First-principles data

Crystal, Space group, Case, Functional, Remark, Result, experimental value
orthorhombic W3FeB3 (113), No. 63, -, r2SCAN meta-GGA, -, surface energy σ 3.0 J/m², -
hexagonal Ba5Sn3, No. 193, -, r2SCAN+rVV10, -, formation energy from the elements -0.7 eV per atom, -
zincblende AlAs (110), -, -, r2SCAN+rVV10, -, VBM depth below vacuum 5.6 eV, AlAs (F-43m): ionisation energy = 6 eV
triclinic ordered LiIn0.5Ga0.5SiTeSe3, No. 1, -, r2SCAN+rVV10, -, mean atomic volume 26 Å3/atom, -
monoclinic Co5Ir2 (31-1), No. 12, -, r2SCAN meta-GGA, -, WF 5.2 eV, -
Sr2Ca3As3, P63/mcm, -, r2SCAN+rVV10, the magnetic order is undecided, net magnetic moment μ 0.1 μB per atom, -
monoclinic SrHgCd2GeS6, No. 9, -, HSE06 hybrid DFT, -, mean atomic volume 26 Å3/atom, -
monoclinic LiAgAu2Ti2O6, No. 12, -, r2SCAN meta-GGA, -, mean atomic volume 12 Å3/atom, -
tetragonal TbRuAsO, No. 129, -, r2SCAN meta-GGA, -, bulk modulus 116 GPa, -
monoclinic BiO(HCO3), No. 14, -, r2SCAN+rVV10, -, bulk modulus 64 GPa, -
triclinic K16PdTi15S40, No. 1, -, r2SCANh, -, net magnetic moment μ 0.0 μB per atom, -
InAs3O9, P-6c2, -, r2SCAN meta-GGA, -, crystal density 3.60 g/cm³; energy relative to competing phases 45 meV per atom; atomisation energy per atom 4.16 eV per atom, -
monoclinic Rb2GdThO3N, No. 6, -, r2SCAN+rVV10, -, formation energy from the elements -2.5 eV per atom, -
rhombohedral Ba2PI, No. 166, -, r2SCAN+rVV10, -, modulus of elasticity in shear 16 GPa; E-modulus 42 GPa, -
rhombohedral TiAl3 (10-14), No. 166, -, r2SCAN meta-GGA, -, surface energy σ 1.1 J/m², -
cubic Ca2RhH6 (331), No. 225, -, r2SCAN meta-GGA, -, WF 2.3 eV, -
Y7Co6Al5, C2/m, -, r2SCAN meta-GGA, -, "maximum atomic magnetic moment μ_max 1.27 μB; spontaneous magnetization 0.00 T; modulus of the electron spin polarization P(EF) 0.00 %; lowest energy among non-FM spin configurations, referenced to FM -21 meV per magnetic atom", -
SrCaHf2O6, P42mc, F on O's site, a hydrogen-like model (on r2SCAN+rVV10's band mass), a hydrogen-like estimate, "distance of the deepest charge transition level from the closer band edge, calculated with HSE06 0.01 eV; EC − ED of the dopant (HSE06) 0.01 eV", -
monoclinic Hg2Ta2O7, No. 15, -, HSE06 hybrid DFT, -, mean atomic volume 13 Å3/atom, -
MoHg7SbP12, P-3, -, r2SCAN+rVV10, -, mean atomic volume 23 Å3/atom, -
rhombohedral ScCo16Si15, No. 146, -, r2SCAN meta-GGA, -, formation energy from the elements -0.4 eV per atom, -
ZrTiTc, P3m1, (0001) surface, DFT (PBEsol), -, surface energy σ 2.0 J/m², -
YAlO3, Pnma, -, an optimally tuned hybrid (PBE-based), -, tuned SR EXX fraction 30.5 %; ⟨r²⟩ − ⟨r⟩² of the Wannier function used for tuning 1.11 Å², -
hexagonal ordered In0.5Al0.5Te, No. 186, -, "the study of doping limits (r2SCAN+rVV10, against HSE06's band edges)", -, EF − EV at the p-type doping limit -0.52 eV; n-type dopability limit below the conduction-band minimum (CBM) 0.07 eV, -
hexagonal Ni3Pd, No. 194, -, r2SCAN meta-GGA, -, modulus of elasticity in shear 70 GPa; E-modulus 189 GPa, -
hexagonal KIrO2, No. 194, -, r2SCAN meta-GGA, -, net magnetic moment μ 0.0 μB per atom, -
tetragonal CaSnTe2 (100), No. 141, -, r2SCAN+rVV10, -, surface energy σ 0.3 J/m², -
monoclinic K2Ti2O5, No. 12, -, r2SCAN meta-GGA, -, net magnetic moment μ 0.0 μB per atom, -
Al3MoO6, R-3, -, r2SCAN+U, -, calculated VBM–CBM gap 4.1 eV, -
trigonal Y2HgSe2S2, No. 164, -, r2SCAN+rVV10, -, formation energy from the elements -1.6 eV per atom, -
orthorhombic ZnGaAlO4, No. 74, -, r2SCAN meta-GGA, -, formation energy from the elements -2.4 eV per atom, -
trigonal Hg3W8Se16, No. 164, -, r2SCAN meta-GGA, -, r2SCAN high-frequency relative permittivity 11.60, -